Relaxed structures from a DFT study of Ge on B's site at the As core of the 30° Shockley partial in BAs (F-43m)

They can include metastable forms and reference structures, such as a clean host or a free molecule. Learned potentials proposed many of the starting structures, and made any amorphous part.

The defect in the dipole's cell (As288B287Ge, net moment 1 μB), relaxed in r2SCAN:
576
Lattice="18.0959 -16.6167 0.8433 17.1672 16.6167 -0.6945 0 0 13.5337" pbc="T T T"
As 10.573 7.985 -0.266
B 24.26 8.641 -0.21
B 12.544 8.653 -0.167
B 14.59 3.105 -0.055
As 14.533 5.178 -0.113
As 20.402 5.18 -0.092
B 16.489 5.867 -0.09
B 22.339 5.878 -0.137
As 16.468 7.938 -0.103
As 22.321 7.939 -0.146
B 18.423 8.625 -0.099
As 12.552 10.732 -0.146
As 18.426 10.695 -0.075
B 14.528 11.404 -0.084
B 20.378 11.38 -0.094
As 18.516 2.414 -0.019
B 20.449 3.112 -0.046
As 20.401 13.45 -0.038
As 14.571 13.477 -0.016
B 16.544 14.168 0.009
As 10.896 -0.393 0.145
As 16.673 -0.353 0.088
B 12.8 0.322 0.082
B 18.599 0.342 0.067
B 22.655 -2.403 0.223
B 10.937 -2.475 0.252
As 24.707 -5.842 0.378
B 9.052 -5.29 0.403
As 9.042 -3.263 0.396
As 26.687 -3.012 0.421
As 7.092 -5.932 0.5
B 26.682 -5.124 0.471
B 5.177 -2.488 0.616
B 28.707 -2.372 0.775
As 5.229 -0.398 0.762
B 3.339 0.341 0.829
As 34.763 -0.355 0.973
B 32.85 0.353 1.019
As 3.504 2.429 1.023
B 5.496 3.107 1.099
As 28.851 -0.293 1.156
As 5.583 5.194 1.151
B 29.112 3.185 1.296
As 29.138 5.233 1.323
B 7.56 5.905 1.346
B 25.253 5.914 1.444
B 9.568 8.673 1.394
As 27.18 2.524 1.487
As 11.574 5.176 1.505
As 23.323 5.196 1.541
As 13.523 7.95 1.543
As 25.241 7.961 1.451
As 21.438 2.423 1.646
B 11.674 3.093 1.597
B 23.362 3.13 1.583
As 17.475 5.175 1.611
B 13.539 5.87 1.56
B 19.421 5.866 1.6
As 19.399 7.933 1.589
B 15.488 8.632 1.585
B 21.345 8.621 1.559
As 15.496 10.708 1.61
As 21.344 10.683 1.579
B 17.459 11.393 1.627
B 21.535 0.352 1.729
As 9.781 2.28 1.709
As 15.588 2.41 1.664
B 17.528 3.105 1.66
As 17.496 13.467 1.689
B 19.453 14.159 1.68
B 17.741 -13.473 1.846
As 13.762 -0.366 1.802
As 19.604 -0.348 1.761
As 25.397 -0.291 1.753
B 15.689 0.339 1.769
As 15.784 -14.173 1.854
As 17.792 -11.402 1.906
B 19.754 -10.711 1.924
As 19.776 -8.636 1.948
B 15.865 -7.945 1.945
As 15.852 -5.878 1.933
B 17.797 -5.184 1.922
As 11.916 -3.147 1.948
As 17.755 -3.114 1.873
B 13.842 -2.437 1.885
B 19.698 -2.419 1.87
As 8.076 -0.566 1.876
B 9.917 0.245 1.857
B 13.913 -10.699 1.958
As 13.92 -8.637 1.976
B 21.739 -7.945 1.991
As 21.736 -5.867 1.973
B 11.948 -5.214 1.988
B 23.697 -5.166 2.036
As 23.666 -3.087 1.965
B 25.619 -2.354 2.022
B 10.026 -7.982 2.075
As 10.018 -5.934 2.082
B 8.067 -2.569 2.099
As 25.682 -8.622 2.155
As 27.679 -5.844 2.21
B 6.12 -5.256 2.22
B 27.166 0.572 2.174
As 6.13 -3.205 2.262
B 29.666 -5.187 2.378
B 6.33 0.309 2.448
As 29.705 -3.108 2.452
B 31.709 -2.438 2.528
As 2.372 -0.364 2.504
B 0.455 0.348 2.55
As 31.899 -0.353 2.697
B 30.023 0.35 2.777
As 6.549 2.375 2.769
As 30.077 2.453 2.928
B 28.168 5.923 3.036
B 26.207 3.289 3.139
As 8.584 5.145 3.062
As 26.207 5.292 3.132
As 10.556 7.958 3.12
B 8.581 3.028 3.15
B 10.56 5.86 3.157
B 22.346 5.875 3.246
As 22.324 7.936 3.237
B 12.531 8.642 3.219
B 24.268 8.626 3.174
As 12.544 10.727 3.241
As 12.664 2.394 3.333
As 24.327 2.46 3.279
B 14.602 3.104 3.34
B 20.455 3.109 3.336
As 14.535 5.177 3.274
As 20.406 5.178 3.291
B 16.489 5.868 3.294
As 16.469 7.939 3.28
B 18.424 8.627 3.285
As 18.43 10.698 3.307
B 14.521 11.401 3.304
B 20.383 11.386 3.288
As 20.414 13.458 3.342
B 18.619 0.343 3.446
B 24.362 0.371 3.391
As 18.522 2.414 3.364
As 14.563 13.477 3.375
B 16.536 14.167 3.399
As 18.684 -14.177 3.53
As 16.688 -0.353 3.468
As 22.478 -0.334 3.459
B 12.77 0.319 3.486
B 14.844 -13.464 3.574
B 20.652 -13.476 3.561
As 14.878 -11.397 3.628
As 20.724 -11.403 3.617
B 16.827 -10.706 3.609
As 16.841 -8.636 3.632
B 18.794 -7.945 3.636
As 18.784 -5.874 3.623
B 14.871 -5.191 3.625
B 20.737 -5.183 3.645
As 14.831 -3.124 3.579
As 20.695 -3.111 3.588
B 16.766 -2.424 3.552
B 22.641 -2.403 3.611
As 10.85 -0.42 3.575
B 22.704 -10.721 3.679
As 11.005 -8.651 3.745
As 22.728 -8.634 3.7
B 12.945 -7.952 3.679
As 12.932 -5.891 3.67
B 10.935 -2.48 3.652
B 24.697 -7.929 3.808
As 24.708 -5.839 3.767
B 9.039 -5.254 3.793
As 9.02 -3.198 3.792
As 26.701 -3.026 3.799
As 7.094 -5.936 3.885
B 26.687 -5.13 3.854
B 5.198 -2.475 3.994
B 27.227 0.567 3.998
B 28.734 -2.389 4.137
As 5.307 -0.385 4.118
B 3.387 0.339 4.19
As 34.742 -0.356 4.382
As 28.983 -0.317 4.417
B 32.821 0.351 4.432
As 3.547 2.426 4.383
B 5.553 3.107 4.453
As 5.595 5.188 4.533
B 29.131 3.193 4.645
As 27.211 2.516 4.717
As 29.144 5.237 4.696
B 7.579 5.858 4.701
B 9.565 8.667 4.776
As 9.633 2.35 4.917
As 11.566 5.166 4.884
As 23.321 5.197 4.934
B 13.533 5.864 4.944
B 25.251 5.916 4.857
As 13.52 7.943 4.925
As 25.241 7.962 4.855
B 21.345 8.62 4.941
As 25.524 -0.277 5.013
As 15.597 2.411 5.05
As 21.435 2.423 5.038
B 11.607 3.083 4.958
B 17.535 3.106 5.045
B 23.357 3.132 4.974
As 17.477 5.176 4.994
B 19.422 5.866 4.982
As 19.399 7.933 4.971
B 15.486 8.629 4.967
As 15.497 10.703 4.991
As 21.342 10.681 4.962
B 17.461 11.392 5.009
B 15.7 0.339 5.145
B 21.516 0.352 5.137
As 17.501 13.465 5.069
B 19.459 14.161 5.059
As 15.776 -14.174 5.247
B 17.733 -13.473 5.237
As 13.78 -0.366 5.176
As 19.595 -0.348 5.164
B 9.808 0.291 5.229
As 17.79 -11.401 5.292
B 13.916 -10.696 5.336
B 19.753 -10.708 5.309
As 19.775 -8.633 5.333
B 15.866 -7.944 5.328
As 15.852 -5.878 5.317
B 17.797 -5.184 5.306
As 11.924 -3.156 5.331
As 17.754 -3.115 5.258
As 23.678 -3.074 5.345
B 13.848 -2.439 5.266
B 19.696 -2.42 5.256
As 13.921 -8.636 5.358
B 21.74 -7.944 5.376
As 21.739 -5.863 5.356
B 11.953 -5.22 5.372
B 23.703 -5.156 5.419
B 25.644 -2.341 5.386
As 25.693 -8.655 5.523
B 10.027 -7.985 5.454
As 10.021 -5.94 5.455
B 8.049 -2.566 5.531
As 27.674 -5.848 5.595
B 6.116 -5.258 5.603
As 6.119 -3.207 5.65
B 29.658 -5.185 5.767
As 29.691 -3.1 5.847
As 8.047 -0.562 5.825
B 6.242 0.327 5.848
B 31.688 -2.433 5.919
As 2.397 -0.362 5.868
B 0.484 0.348 5.919
As 31.799 -0.341 6.11
B 29.852 0.384 6.198
As 6.528 2.389 6.157
As 30.026 2.466 6.318
As 8.575 5.141 6.441
B 28.175 5.907 6.418
B 8.566 3.033 6.486
B 26.269 3.117 6.511
As 26.243 5.2 6.509
B 10.554 5.855 6.535
As 10.555 7.953 6.5
B 22.34 5.878 6.63
As 22.321 7.938 6.621
B 12.53 8.637 6.599
B 24.261 8.639 6.556
As 12.546 10.721 6.62
B 24.512 0.383 6.74
As 12.641 2.399 6.689
As 18.521 2.414 6.748
As 24.349 2.443 6.654
B 14.589 3.105 6.713
B 20.452 3.112 6.721
As 14.534 5.178 6.655
As 20.403 5.18 6.675
B 16.489 5.867 6.677
As 16.468 7.939 6.663
B 18.423 8.626 6.668
As 18.427 10.697 6.691
B 14.523 11.399 6.683
B 20.379 11.383 6.672
As 20.404 13.454 6.726
As 22.559 -0.333 6.82
B 12.8 0.327 6.849
B 18.603 0.342 6.834
As 14.568 13.473 6.75
B 16.541 14.166 6.775
As 18.703 -14.178 6.903
B 20.678 -13.478 6.926
B 16.763 -2.426 6.937
As 10.898 -0.391 6.916
As 16.677 -0.355 6.855
B 14.817 -13.47 6.961
As 14.868 -11.399 7.013
As 20.731 -11.405 6.995
B 16.822 -10.707 6.992
As 16.839 -8.636 7.015
B 18.793 -7.944 7.019
As 18.785 -5.872 7.006
B 14.869 -5.194 7.009
B 20.74 -5.179 7.027
As 14.829 -3.126 6.964
As 20.702 -3.105 6.969
B 10.939 -2.476 7.022
B 22.654 -2.401 6.99
B 22.708 -10.724 7.058
As 11.001 -8.656 7.129
As 22.73 -8.639 7.081
B 12.944 -7.959 7.063
As 12.931 -5.898 7.054
As 24.708 -5.847 7.145
B 24.703 -7.946 7.178
B 9.054 -5.297 7.17
B 26.681 -5.126 7.238
As 9.047 -3.272 7.164
As 26.686 -3.014 7.188
As 7.093 -5.935 7.267
B 5.18 -2.474 7.376
B 28.706 -2.373 7.542
As 5.235 -0.373 7.512
B 3.342 0.346 7.59
As 34.759 -0.356 7.738
B 32.847 0.353 7.785
As 3.537 2.43 7.768
B 5.545 3.109 7.84
As 28.851 -0.294 7.923
As 5.591 5.189 7.919
B 29.112 3.185 8.063
As 29.138 5.233 8.091
B 7.576 5.861 8.08
As 9.648 2.358 8.239
B 25.253 5.913 8.211
As 25.242 7.96 8.218
B 9.566 8.666 8.155
As 27.179 2.523 8.254
B 11.614 3.091 8.329
As 11.569 5.171 8.261
As 23.324 5.195 8.309
B 13.535 5.868 8.325
As 13.52 7.946 8.307
B 21.345 8.622 8.325
As 21.343 10.683 8.344
As 15.595 2.41 8.424
As 21.439 2.423 8.414
B 17.533 3.105 8.425
B 23.362 3.13 8.351
As 17.477 5.176 8.377
B 19.422 5.867 8.367
As 19.4 7.933 8.355
B 15.485 8.631 8.351
As 15.495 10.706 8.375
B 17.458 11.392 8.393
B 19.451 14.159 8.444
As 19.605 -0.348 8.529
As 25.397 -0.291 8.52
B 15.692 0.338 8.534
B 21.535 0.352 8.497
As 17.494 13.466 8.454
As 15.782 -14.173 8.618
B 17.737 -13.472 8.606
As 17.756 -3.114 8.64
B 13.845 -2.439 8.65
B 19.699 -2.419 8.637
As 8.079 -0.566 8.596
As 13.767 -0.366 8.564
B 9.893 0.303 8.576
As 17.791 -11.401 8.671
B 13.913 -10.699 8.725
B 19.754 -10.708 8.686
As 13.92 -8.638 8.743
As 19.775 -8.634 8.713
B 15.865 -7.945 8.712
As 15.852 -5.878 8.701
As 21.735 -5.867 8.738
B 17.798 -5.184 8.689
As 11.921 -3.156 8.709
As 23.665 -3.086 8.73
B 10.027 -7.984 8.843
B 21.739 -7.945 8.754
As 10.019 -5.937 8.849
B 11.951 -5.22 8.753
B 23.696 -5.164 8.799
B 25.619 -2.354 8.788
As 25.692 -8.654 8.902
B 8.068 -2.57 8.859
B 27.166 0.572 8.941
As 27.677 -5.85 8.974
B 6.12 -5.255 8.983
As 6.129 -3.204 9.021
B 29.664 -5.191 9.143
As 29.704 -3.111 9.218
B 6.331 0.305 9.203
B 31.708 -2.44 9.294
As 2.368 -0.364 9.262
B 0.453 0.348 9.312
As 31.898 -0.354 9.463
B 30.023 0.35 9.543
As 6.541 2.375 9.525
As 30.077 2.453 9.694
B 8.567 3.036 9.81
As 8.58 5.147 9.815
B 28.169 5.923 9.803
B 26.208 3.288 9.906
As 26.208 5.292 9.9
B 10.558 5.859 9.914
As 10.556 7.958 9.882
B 24.268 8.627 9.94
As 24.327 2.46 10.046
As 14.534 5.177 10.036
B 22.346 5.875 10.013
As 16.469 7.939 10.046
As 22.324 7.937 10.004
B 12.531 8.641 9.984
As 12.544 10.727 10.007
As 12.661 2.397 10.056
As 18.522 2.414 10.13
B 14.6 3.104 10.088
B 20.455 3.11 10.104
As 20.407 5.178 10.058
B 16.488 5.867 10.059
B 18.423 8.626 10.051
As 18.428 10.696 10.073
B 14.521 11.401 10.07
B 20.381 11.383 10.054
As 14.563 13.477 10.141
As 20.409 13.453 10.106
As 16.688 -0.353 10.234
As 22.478 -0.334 10.226
B 12.768 0.321 10.24
B 18.619 0.343 10.213
B 24.362 0.371 10.158
B 16.537 14.167 10.165
As 18.683 -14.177 10.283
B 14.844 -13.464 10.34
B 20.651 -13.475 10.298
As 14.831 -3.124 10.345
B 16.766 -2.424 10.319
As 10.849 -0.419 10.291
As 14.878 -11.397 10.395
As 20.723 -11.402 10.378
B 16.827 -10.706 10.375
B 22.701 -10.717 10.436
As 16.841 -8.636 10.399
B 12.946 -7.952 10.447
B 18.794 -7.945 10.402
As 12.933 -5.892 10.437
As 18.784 -5.874 10.39
B 14.871 -5.192 10.392
B 20.737 -5.182 10.411
As 20.695 -3.111 10.355
B 10.935 -2.481 10.398
B 22.641 -2.403 10.377
As 11.005 -8.651 10.513
As 22.727 -8.632 10.461
As 24.708 -5.841 10.523
B 24.697 -7.932 10.55
B 9.038 -5.252 10.557
B 26.687 -5.13 10.616
As 9.02 -3.195 10.552
As 26.701 -3.026 10.564
As 7.093 -5.934 10.65
B 5.192 -2.487 10.753
B 27.227 0.567 10.765
B 28.735 -2.389 10.903
As 5.291 -0.405 10.862
B 3.378 0.335 10.947
As 34.742 -0.356 11.147
As 3.51 2.425 11.125
As 28.983 -0.316 11.183
B 32.822 0.351 11.198
B 5.494 3.115 11.169
As 5.582 5.198 11.295
B 29.132 3.193 11.412
B 7.562 5.9 11.432
As 9.737 2.283 11.475
As 27.212 2.515 11.484
As 29.144 5.237 11.463
B 9.568 8.675 11.537
As 11.568 5.172 11.641
B 25.251 5.917 11.624
As 25.241 7.963 11.622
B 11.651 3.087 11.699
B 23.356 3.132 11.742
As 23.321 5.197 11.701
B 13.536 5.866 11.709
B 19.421 5.866 11.749
As 13.522 7.947 11.69
As 19.399 7.933 11.738
B 15.488 8.63 11.733
B 21.344 8.621 11.708
As 21.341 10.682 11.729
As 25.524 -0.277 11.78
As 15.59 2.411 11.809
As 21.434 2.423 11.806
B 17.53 3.106 11.809
As 17.476 5.176 11.76
As 15.498 10.705 11.758
B 17.461 11.391 11.776
As 17.501 13.465 11.836
B 19.46 14.158 11.825
As 13.774 -0.365 11.936
As 19.594 -0.348 11.931
B 15.696 0.339 11.909
B 21.516 0.351 11.905
As 15.778 -14.174 12.012
B 17.737 -13.473 11.998
As 17.753 -3.114 12.025
B 13.846 -2.437 12.03
B 19.695 -2.42 12.024
B 9.825 0.26 11.955
As 17.79 -11.401 12.057
B 13.917 -10.695 12.104
B 19.753 -10.709 12.073
As 13.921 -8.635 12.126
As 19.776 -8.634 12.098
B 15.866 -7.944 12.095
B 21.741 -7.942 12.139
As 15.852 -5.877 12.085
As 21.739 -5.863 12.122
B 11.95 -5.215 12.136
B 17.797 -5.184 12.073
As 11.92 -3.149 12.09
As 23.679 -3.075 12.109
B 10.026 -7.982 12.221
As 10.019 -5.936 12.221
B 23.704 -5.159 12.181
B 25.645 -2.341 12.151
As 25.684 -8.625 12.272
B 8.048 -2.556 12.291
As 27.675 -5.842 12.359
B 6.117 -5.256 12.368
As 6.119 -3.206 12.414
B 29.66 -5.181 12.532
As 29.693 -3.097 12.613
As 8.046 -0.547 12.564
As 2.397 -0.363 12.635
B 6.197 0.27 12.601
B 31.69 -2.431 12.686
B 0.484 0.348 12.686
As 31.801 -0.34 12.877
As 6.287 2.316 12.881
B 29.853 0.384 12.965
As 30.028 2.466 13.084
As 8.573 5.358 13.202
B 28.175 5.908 13.184
Ge 8.54 2.994 13.305
B 26.269 3.118 13.278
As 26.243 5.201 13.276
B 10.59 5.896 13.302
As 24.349 2.442 13.421
B 24.512 0.383 13.506
As 12.645 2.392 13.456
As 22.56 -0.334 13.587
As 18.698 -14.178 13.67
B 14.821 -13.47 13.728
B 20.67 -13.479 13.693
As 14.826 -3.124 13.73
As 20.702 -3.106 13.736
B 16.761 -2.425 13.704
As 14.869 -11.399 13.78
As 20.726 -11.405 13.762
B 16.823 -10.709 13.76
B 22.701 -10.72 13.823
As 16.84 -8.637 13.782
As 22.728 -8.634 13.847
B 12.943 -7.955 13.83
B 18.795 -7.945 13.786
As 12.928 -5.893 13.821
As 18.786 -5.872 13.773
B 14.867 -5.192 13.776
B 20.741 -5.18 13.794
As 11 -8.655 13.895
B 24.699 -7.938 13.944
